Computed values

AgYSSe (space group R3m, no. 160), fixed NaYSSe cell by PBEsol -> lowest optical-branch frequency at the BZ center (negative for an imaginary mode) -31.92 1/cm
YNiAuZn (space group R3m), +2.25% biaxial strain in the (0001) plane by SevenNet-l3i5 (machine-learned potential) -> lowest optical-branch frequency at the BZ center (negative for an imaginary mode) 87.46 1/cm
NbCr3 (space group Immm, no. 71) by r2SCAN -> lowest optical-branch frequency at the BZ center (negative for an imaginary mode) 200.2 1/cm
Pt3Si2 (space group R-3m, no. 166), fixed Co3Si2 cell by PBEsol -> lowest optical-branch frequency at the BZ center (negative for an imaginary mode) -158.0 1/cm
Ag2NiO2 (space group R-3m) by r2SCAN -> lowest optical-branch frequency at the BZ center (negative for an imaginary mode) -38.78 1/cm
Sn2AsSe (space group R-3m, no. 166) by HSE06 -> lowest optical-branch frequency at the BZ center (negative for an imaginary mode) -41.58 1/cm
HfTiHg (space group P4/nmm), on the lattice of HfTiAg by PBEsol -> lowest optical-branch frequency at the BZ center (negative for an imaginary mode) 72.60 1/cm
SrPtAgGe2 (space group I-4m2, no. 119) by HSE06 -> lowest optical-branch frequency at the BZ center (negative for an imaginary mode) 35.15 1/cm
orthorhombic CaGeO3 perovskite, (100) biaxial strain, ε = -1.5% by r2SCAN+D3(BJ) -> lowest optical-branch frequency at the BZ center (negative for an imaginary mode) 155.3 1/cm, relative permittivity εr (electronic contribution, averaged over directions) 3.995, n_avg (long-wavelength limit, mean over directions) 1.999
SnSiGe2 (space group Pm), +1% uniaxial strain along [010] by PBEsol -> lowest optical-branch frequency at the BZ center (negative for an imaginary mode) 43.22 1/cm
YAlCO (space group P6_3mc, no. 186) by vdW-DF2 -> lowest optical-branch frequency at the BZ center (negative for an imaginary mode) 97.79 1/cm
W (space group Pm-3n), +0.5% uniaxial strain along [110] by MACE-MPA-0 (machine-learned potential) -> lowest optical-branch frequency at the BZ center (negative for an imaginary mode) 70.60 1/cm
WSCl4 (space group P-1) by PET-OMAD-S+D3(BJ) (machine-learned potential) -> lowest optical-branch frequency at the BZ center (negative for an imaginary mode) 47.52 1/cm
NiB (space group Cmcm), -3% uniaxial strain along [010] by HISS -> lowest optical-branch frequency at the BZ center (negative for an imaginary mode) 216.1 1/cm
ScAlN2 (space group R3m, no. 160) by PBEsol -> lowest optical-branch frequency at the BZ center (negative for an imaginary mode) 161.6 1/cm, isotropic average of the lattice thermal conductivity tensor at 300 K 77.81 W/m·K, lattice thermal conductivity perpendicular to the c axis at 300 K 91.11 W/m·K, c-axis lattice thermal conductivity at 300 K 51.22 W/m·K, average κL at 300 K (isotopically pure) 77.87 W/m·K
C (space group R-3m), +3.6% shear strain between [1-100] and [0001] by r2SCAN+rVV10 -> lowest optical-branch frequency at the BZ center (negative for an imaginary mode) 31.97 1/cm